Simulation summary

Compound & Symmetry & System & Method & Result \\
\hline
Li2SmCuAs2 & P63mc & temperature: 300 & r2SCAN & lattice thermal conductivity along the most conductive direction at 300 K (BTE, r2SCAN) 5.31 W/m·K; Tr(κL)/3 of the isotopically pure material at 300 K (BTE, r2SCAN functional) 4.40 W/m·K; fractional four-phonon contribution to the inverse lifetime of heat-carrying phonons at 300 K from Boltzmann transport theory at the r2SCAN level 8 %; r2SCAN BTE mean free path Λ50 at 50% thermal conductivity accumulation at 300 K 49.9 nm \\
SrTh2N2F4 & I4/mmm & temperature: 300 & r2SCAN & lattice thermal conductivity along the most conductive direction at 300 K (BTE, r2SCAN) 8.48 W/m·K; lattice thermal conductivity along the least conductive direction at 300 K (r2SCAN) 2.63 W/m·K; r2SCAN anisotropy ratio (max/min) of the lattice thermal conductivity κL at 300 K 3.2; Tr(κL)/3 of the isotopically pure material at 300 K (BTE, r2SCAN functional) 6.53 W/m·K; mean relative phonon linewidth at 300 K (r2SCAN) 2.8 %; relative coherence contribution to the lattice thermal conductivity at 300 K (BTE, r2SCAN) 5 % \\
spinel zinc rhodium oxide & - & temperature: 300 & r2SCAN & lattice thermal conductivity along the most conductive direction at 300 K (BTE, r2SCAN) 52.31 W/m·K; Tr(κL)/3 of the isotopically pure material at 300 K (BTE, r2SCAN functional) 54.62 W/m·K; fractional four-phonon contribution to the inverse lifetime of heat-carrying phonons at 300 K from Boltzmann transport theory at the r2SCAN level 6 %; r2SCAN BTE mean free path Λ50 at 50% thermal conductivity accumulation at 300 K 183.6 nm \\
corundum-type rhodium sesquioxide & - & temperature: 300 & r2SCAN & lattice thermal conductivity along the most conductive direction at 300 K (BTE, r2SCAN) 67.22 W/m·K; Tr(κL)/3 of the isotopically pure material at 300 K (BTE, r2SCAN functional) 66.27 W/m·K; fractional four-phonon contribution to the inverse lifetime of heat-carrying phonons at 300 K from Boltzmann transport theory at the r2SCAN level 2 %; r2SCAN BTE mean free path Λ50 at 50% thermal conductivity accumulation at 300 K 168.4 nm \\
tetragonal CdAu2O4 & I4_1/a, tetragonal & temperature: 300 & r2SCAN & lattice thermal conductivity along the most conductive direction at 300 K (BTE, r2SCAN) 7.08 W/m·K; lowest directional κL at 300 K (r2SCAN, phonon BTE) 6.79 W/m·K; ratio of maximum to minimum directional lattice thermal conductivity at 300 K from the Boltzmann transport equation with the r2SCAN functional 1.04; Tr(κL)/3 of the isotopically pure material at 300 K (BTE, r2SCAN functional) 7.03 W/m·K; mean relative phonon linewidth at 300 K (r2SCAN) 1.2 %; relative coherence contribution to the lattice thermal conductivity at 300 K (BTE, r2SCAN) 3 % \\
olivine-type lithium magnesium phosphate & - & temperature: 300 & r2SCAN & lattice thermal conductivity along the most conductive direction at 300 K (BTE, r2SCAN) 6.23 W/m·K; Tr(κL)/3 of the isotopically pure material at 300 K (BTE, r2SCAN functional) 5.35 W/m·K; fractional four-phonon contribution to the inverse lifetime of heat-carrying phonons at 300 K from Boltzmann transport theory at the r2SCAN level 10 %; r2SCAN BTE mean free path Λ50 at 50% thermal conductivity accumulation at 300 K 19.6 nm \\
trigonal SrMg2As2 & P-3m1, trigonal & temperature: 300, grain: 50 & r2SCAN+rVV10 & lattice thermal conductivity along the most conductive direction at 300 K (BTE, r2SCAN) 8.95 W/m·K; lowest directional κL at 300 K (r2SCAN, phonon BTE) 8.49 W/m·K; ratio of maximum to minimum directional lattice thermal conductivity at 300 K from the Boltzmann transport equation with the r2SCAN functional 1.05; Tr(κL)/3 of the isotopically pure material at 300 K (BTE, r2SCAN functional) 8.91 W/m·K; r2SCAN BTE mode-averaged phonon linewidth normalized by frequency at 300 K 0.9 %; relative coherence contribution to the lattice thermal conductivity at 300 K (BTE, r2SCAN) 1 % \\
trigonal Li2Zn3Mo4N8 & P-3m1, trigonal & temperature: 300 & r2SCAN & lattice thermal conductivity along the most conductive direction at 300 K (BTE, r2SCAN) 17.99 W/m·K; Tr(κL)/3 of the isotopically pure material at 300 K (BTE, r2SCAN functional) 13.87 W/m·K; fractional four-phonon contribution to the inverse lifetime of heat-carrying phonons at 300 K from Boltzmann transport theory at the r2SCAN level 11 %; r2SCAN BTE mean free path Λ50 at 50% thermal conductivity accumulation at 300 K 13.1 nm; r2SCAN phonon thermal conductivity in the a direction at 300 K from Boltzmann transport theory 17.99 W/m·K; b-axis lattice thermal conductivity at 300 K from the Boltzmann transport equation with r2SCAN 17.99 W/m·K \\
monoclinic ZnGa2TiN4 & Pc, monoclinic & - & r2SCAN & lattice thermal conductivity along the most conductive direction at 300 K (BTE, r2SCAN) 56.91 W/m·K; r2SCAN BTE mean free path Λ50 at 50% thermal conductivity accumulation at 300 K 349.5 nm; Tr(κL)/3 of the isotopically pure material at 300 K (BTE, r2SCAN functional) 56.77 W/m·K; fractional four-phonon contribution to the inverse lifetime of heat-carrying phonons at 300 K from Boltzmann transport theory at the r2SCAN level 4 % \\
hexagonal TlEr2In3O9 & P6_3cm, hexagonal & temperature: 300 & r2SCAN & lattice thermal conductivity along the most conductive direction at 300 K (BTE, r2SCAN) 3.99 W/m·K; Tr(κL)/3 of the isotopically pure material at 300 K (BTE, r2SCAN functional) 3.40 W/m·K; fractional four-phonon contribution to the inverse lifetime of heat-carrying phonons at 300 K from Boltzmann transport theory at the r2SCAN level 10 %; r2SCAN BTE mean free path Λ50 at 50% thermal conductivity accumulation at 300 K 40.2 nm \\
rutile stannic oxide & P4_2/mnm, tetragonal & temperature: 300 & r2SCAN & lattice thermal conductivity along the most conductive direction at 300 K (BTE, r2SCAN) 59.84 W/m·K; lattice thermal conductivity along the least conductive direction at 300 K (r2SCAN) 39.24 W/m·K; r2SCAN anisotropy ratio (max/min) of the lattice thermal conductivity κL at 300 K 1.5; Tr(κL)/3 of the isotopically pure material at 300 K (BTE, r2SCAN functional) 48.73 W/m·K; mean relative phonon linewidth at 300 K (r2SCAN) 0.7 %; relative coherence contribution to the lattice thermal conductivity at 300 K (BTE, r2SCAN) 0.0 % \\
NiSi3P4 & P-43m & temperature: 300 & r2SCAN & lattice thermal conductivity along the most conductive direction at 300 K (BTE, r2SCAN) 49.11 W/m·K; lowest directional κL at 300 K (r2SCAN, phonon BTE) 49.11 W/m·K; ratio of maximum to minimum directional lattice thermal conductivity at 300 K from the Boltzmann transport equation with the r2SCAN functional 1.00; Tr(κL)/3 of the isotopically pure material at 300 K (BTE, r2SCAN functional) 51.19 W/m·K; r2SCAN BTE mode-averaged phonon linewidth normalized by frequency at 300 K 0.4 %; relative coherence contribution to the lattice thermal conductivity at 300 K (BTE, r2SCAN) 1 % \\
LiSi6As3 & Cc & temperature: 300, grain: 50 & r2SCAN & lattice thermal conductivity along the most conductive direction at 300 K (BTE, r2SCAN) 19.14 W/m·K; Tr(κL)/3 of the isotopically pure material at 300 K (BTE, r2SCAN functional) 14.96 W/m·K; fractional four-phonon contribution to the inverse lifetime of heat-carrying phonons at 300 K from Boltzmann transport theory at the r2SCAN level 10 %; r2SCAN BTE mean free path Λ50 at 50% thermal conductivity accumulation at 300 K 243.0 nm; r2SCAN phonon thermal conductivity in the a direction at 300 K from Boltzmann transport theory 16.51 W/m·K; b-axis lattice thermal conductivity at 300 K from the Boltzmann transport equation with r2SCAN 11.32 W/m·K \\
monoclinic Li2CaMgCl6 & C2/c, monoclinic & temperature: 300 & r2SCAN & lattice thermal conductivity along the most conductive direction at 300 K (BTE, r2SCAN) 1.54 W/m·K; lowest directional κL at 300 K (r2SCAN, phonon BTE) 0.82 W/m·K; ratio of maximum to minimum directional lattice thermal conductivity at 300 K from the Boltzmann transport equation with the r2SCAN functional 1.88; Tr(κL)/3 of the isotopically pure material at 300 K (BTE, r2SCAN functional) 1.15 W/m·K; r2SCAN BTE mode-averaged phonon linewidth normalized by frequency at 300 K 4.9 %; relative coherence contribution to the lattice thermal conductivity at 300 K (BTE, r2SCAN) 27 % \\
hexagonal Lu2Zn3P4 & P6_3/mmc, hexagonal & temperature: 300 & r2SCAN & lattice thermal conductivity along the most conductive direction at 300 K (BTE, r2SCAN) 8.61 W/m·K; Tr(κL)/3 of the isotopically pure material at 300 K (BTE, r2SCAN functional) 6.87 W/m·K; fractional four-phonon contribution to the inverse lifetime of heat-carrying phonons at 300 K from Boltzmann transport theory at the r2SCAN level 10 %; r2SCAN BTE mean free path Λ50 at 50% thermal conductivity accumulation at 300 K 32.1 nm \\
trigonal ThCu2P2 & P-3m1, trigonal & temperature: 300 & r2SCAN & lattice thermal conductivity along the most conductive direction at 300 K (BTE, r2SCAN) 10.75 W/m·K; Tr(κL)/3 of the isotopically pure material at 300 K (BTE, r2SCAN functional) 9.08 W/m·K; fractional four-phonon contribution to the inverse lifetime of heat-carrying phonons at 300 K from Boltzmann transport theory at the r2SCAN level 34 %; r2SCAN BTE mean free path Λ50 at 50% thermal conductivity accumulation at 300 K 43.7 nm \\
triclinic MgZnB2O5 & P-1, triclinic & temperature: 300 & r2SCAN & lattice thermal conductivity along the most conductive direction at 300 K (BTE, r2SCAN) 4.76 W/m·K; Tr(κL)/3 of the isotopically pure material at 300 K (BTE, r2SCAN functional) 3.25 W/m·K; fractional four-phonon contribution to the inverse lifetime of heat-carrying phonons at 300 K from Boltzmann transport theory at the r2SCAN level 17 %; r2SCAN BTE mean free path Λ50 at 50% thermal conductivity accumulation at 300 K 7.0 nm \\
calcite-type scandium borate & R-3c, rhombohedral & temperature: 300, grain: 20 & r2SCAN & lattice thermal conductivity along the most conductive direction at 300 K (BTE, r2SCAN) 18.32 W/m·K; Tr(κL)/3 of the isotopically pure material at 300 K (BTE, r2SCAN functional) 18.12 W/m·K; fractional four-phonon contribution to the inverse lifetime of heat-carrying phonons at 300 K from Boltzmann transport theory at the r2SCAN level 5 %; r2SCAN BTE mean free path Λ50 at 50% thermal conductivity accumulation at 300 K 32.8 nm \\
trigonal KAgMgTe2 & P3m1, trigonal & temperature: 300 & r2SCAN+rVV10 & lattice thermal conductivity along the most conductive direction at 300 K (BTE, r2SCAN) 1.26 W/m·K; lowest directional κL at 300 K (r2SCAN, phonon BTE) 0.63 W/m·K; ratio of maximum to minimum directional lattice thermal conductivity at 300 K from the Boltzmann transport equation with the r2SCAN functional 1.99; Tr(κL)/3 of the isotopically pure material at 300 K (BTE, r2SCAN functional) 1.06 W/m·K; relative coherence contribution to the lattice thermal conductivity at 300 K (BTE, r2SCAN) 9 %; fractional four-phonon contribution to the inverse lifetime of heat-carrying phonons at 300 K from Boltzmann transport theory at the r2SCAN level 27 % \\
tetragonal Cu2BeSiSe4 & I-42m, tetragonal & temperature: 300 & r2SCAN & lattice thermal conductivity along the most conductive direction at 300 K (BTE, r2SCAN) 8.65 W/m·K; Tr(κL)/3 of the isotopically pure material at 300 K (BTE, r2SCAN functional) 8.08 W/m·K; fractional four-phonon contribution to the inverse lifetime of heat-carrying phonons at 300 K from Boltzmann transport theory at the r2SCAN level 13 %; r2SCAN BTE mean free path Λ50 at 50% thermal conductivity accumulation at 300 K 102.7 nm \\
KRhO2 & R-3m & temperature: 300, grain: 20 & r2SCAN & lattice thermal conductivity along the most conductive direction at 300 K (BTE, r2SCAN) 46.74 W/m·K; Tr(κL)/3 of the isotopically pure material at 300 K (BTE, r2SCAN functional) 35.87 W/m·K; fractional four-phonon contribution to the inverse lifetime of heat-carrying phonons at 300 K from Boltzmann transport theory at the r2SCAN level 19 %; r2SCAN BTE mean free path Λ50 at 50% thermal conductivity accumulation at 300 K 49.7 nm \\
hexagonal RbBaSb & P6_3/mmc, hexagonal & temperature: 300 & r2SCAN+rVV10 & lattice thermal conductivity along the most conductive direction at 300 K (BTE, r2SCAN) 1.33 W/m·K; lowest directional κL at 300 K (r2SCAN, phonon BTE) 1.15 W/m·K; ratio of maximum to minimum directional lattice thermal conductivity at 300 K from the Boltzmann transport equation with the r2SCAN functional 1.16; Tr(κL)/3 of the isotopically pure material at 300 K (BTE, r2SCAN functional) 1.21 W/m·K; r2SCAN BTE mode-averaged phonon linewidth normalized by frequency at 300 K 2.7 %; relative coherence contribution to the lattice thermal conductivity at 300 K (BTE, r2SCAN) 7 % \\
Zn2SnGeN4 & Pmn21 & temperature: 300 & r2SCAN & lattice thermal conductivity along the most conductive direction at 300 K (BTE, r2SCAN) 48.45 W/m·K; Tr(κL)/3 of the isotopically pure material at 300 K (BTE, r2SCAN functional) 48.67 W/m·K; fractional four-phonon contribution to the inverse lifetime of heat-carrying phonons at 300 K from Boltzmann transport theory at the r2SCAN level 4 %; r2SCAN BTE mean free path Λ50 at 50% thermal conductivity accumulation at 300 K 402.9 nm \\
ThTi2O6 & C2/m & temperature: 300 & r2SCAN & lattice thermal conductivity along the most conductive direction at 300 K (BTE, r2SCAN) 5.08 W/m·K; Tr(κL)/3 of the isotopically pure material at 300 K (BTE, r2SCAN functional) 3.95 W/m·K; fractional four-phonon contribution to the inverse lifetime of heat-carrying phonons at 300 K from Boltzmann transport theory at the r2SCAN level 16 %; r2SCAN BTE mean free path Λ50 at 50% thermal conductivity accumulation at 300 K 22.5 nm \\
PbDyBiS4 & Pnma & temperature: 300 & r2SCAN & lattice thermal conductivity along the most conductive direction at 300 K (BTE, r2SCAN) 1.15 W/m·K; Tr(κL)/3 of the isotopically pure material at 300 K (BTE, r2SCAN functional) 0.74 W/m·K; fractional four-phonon contribution to the inverse lifetime of heat-carrying phonons at 300 K from Boltzmann transport theory at the r2SCAN level 21 %; r2SCAN BTE mean free path Λ50 at 50% thermal conductivity accumulation at 300 K 5.1 nm \\
tetragonal NdY2O3Br3 & P4/nmm, tetragonal & temperature: 300 & r2SCAN+rVV10 & lattice thermal conductivity along the most conductive direction at 300 K (BTE, r2SCAN) 6.96 W/m·K; Tr(κL)/3 of the isotopically pure material at 300 K (BTE, r2SCAN functional) 4.90 W/m·K; fractional four-phonon contribution to the inverse lifetime of heat-carrying phonons at 300 K from Boltzmann transport theory at the r2SCAN level 10 %; r2SCAN BTE mean free path Λ50 at 50% thermal conductivity accumulation at 300 K 9.1 nm \\
orthorhombic LuSF & Pnma, orthorhombic & temperature: 300 & r2SCAN & lattice thermal conductivity along the most conductive direction at 300 K (BTE, r2SCAN) 5.10 W/m·K; lowest directional κL at 300 K (r2SCAN, phonon BTE) 2.98 W/m·K; ratio of maximum to minimum directional lattice thermal conductivity at 300 K from the Boltzmann transport equation with the r2SCAN functional 1.71; Tr(κL)/3 of the isotopically pure material at 300 K (BTE, r2SCAN functional) 4.12 W/m·K; mean relative phonon linewidth at 300 K (r2SCAN) 2.4 %; relative coherence contribution to the lattice thermal conductivity at 300 K (BTE, r2SCAN) 5 % \\
trigonal Sm2O2S (samarium oxysulfide) & P-3m1, trigonal & temperature: 300 & r2SCAN & lattice thermal conductivity along the most conductive direction at 300 K (BTE, r2SCAN) 16.10 W/m·K; Tr(κL)/3 of the isotopically pure material at 300 K (BTE, r2SCAN functional) 15.14 W/m·K; fractional four-phonon contribution to the inverse lifetime of heat-carrying phonons at 300 K from Boltzmann transport theory at the r2SCAN level 4 %; r2SCAN BTE mean free path Λ50 at 50% thermal conductivity accumulation at 300 K 70.2 nm \\
H-lanthanum borate & - & temperature: 300 & r2SCAN & lattice thermal conductivity along the most conductive direction at 300 K (BTE, r2SCAN) 3.15 W/m·K; lowest directional κL at 300 K (r2SCAN, phonon BTE) 1.75 W/m·K; ratio of maximum to minimum directional lattice thermal conductivity at 300 K from the Boltzmann transport equation with the r2SCAN functional 1.80; Tr(κL)/3 of the isotopically pure material at 300 K (BTE, r2SCAN functional) 2.50 W/m·K; r2SCAN BTE mode-averaged phonon linewidth normalized by frequency at 300 K 5.9 %; relative coherence contribution to the lattice thermal conductivity at 300 K (BTE, r2SCAN) 15 % \\
orthorhombic Li2Si2O5 (lithium disilicate) & Pbcn, orthorhombic & temperature: 300 & r2SCAN & lattice thermal conductivity along the most conductive direction at 300 K (BTE, r2SCAN) 10.26 W/m·K; Tr(κL)/3 of the isotopically pure material at 300 K (BTE, r2SCAN functional) 8.52 W/m·K; fractional four-phonon contribution to the inverse lifetime of heat-carrying phonons at 300 K from Boltzmann transport theory at the r2SCAN level 14 %; r2SCAN BTE mean free path Λ50 at 50% thermal conductivity accumulation at 300 K 65.4 nm \\
orthorhombic P2S & Imm2, orthorhombic & temperature: 300 & r2SCAN & lattice thermal conductivity along the most conductive direction at 300 K (BTE, r2SCAN) 11.40 W/m·K; lattice thermal conductivity along the least conductive direction at 300 K (r2SCAN) 3.22 W/m·K; r2SCAN anisotropy ratio (max/min) of the lattice thermal conductivity κL at 300 K 3.5; Tr(κL)/3 of the isotopically pure material at 300 K (BTE, r2SCAN functional) 6.54 W/m·K; mean relative phonon linewidth at 300 K (r2SCAN) 0.9 %; relative coherence contribution to the lattice thermal conductivity at 300 K (BTE, r2SCAN) 2 % \\
tetragonal K2ZnO2 & I4/mmm, tetragonal & temperature: 300 & r2SCAN & lattice thermal conductivity along the most conductive direction at 300 K (BTE, r2SCAN) 4.55 W/m·K; lowest directional κL at 300 K (r2SCAN, phonon BTE) 3.08 W/m·K; ratio of maximum to minimum directional lattice thermal conductivity at 300 K from the Boltzmann transport equation with the r2SCAN functional 1.48; Tr(κL)/3 of the isotopically pure material at 300 K (BTE, r2SCAN functional) 3.62 W/m·K; r2SCAN BTE mode-averaged phonon linewidth normalized by frequency at 300 K 4.1 %; r2SCAN BTE mean free path Λ50 at 50% thermal conductivity accumulation at 300 K 12.4 nm \\